Simulation summary

TaAs (tantalum monoarsenide) in I4₁md by r2SCAN meta-GGA → ρ_calc 12.25 g cm⁻³, energy relative to the most stable decomposition products -54 meV/atom, cohesive energy 6.05 eV/atom, density of states at the Fermi energy 0.05 per eV per atom
Fe₄Co intermetallic in C2/m by r2SCAN meta-GGA → V/N 11.5 Å³ per atom